r²SCAN + defect scattering theory gives chlorine at an interstitial site in orthorhombic Rh2Si (space group #62) (remark: not checked against measurements; a host atom left its site as it relaxed) an orientationally averaged specific residual resistivity (dilute limit) of 80.6 μΩ cm per at.%, a residual resistivity increase per at.% of defects along [100], dilute limit of 83.5 μΩ cm per at.%, a dilute-limit defect resistivity per at.% for current along b of 92.6 μΩ cm per at.% and a specific residual resistivity along the c axis (dilute limit) of 65.7 μΩ cm per at.%.
RPBE + defect scattering theory gives substitutional N (N_Al) in the off-centre configuration in tetragonal Re2Al (space group #139) (remark: not checked against measurements) an orientationally averaged specific residual resistivity (dilute limit) of 22.5 μΩ cm per at.%.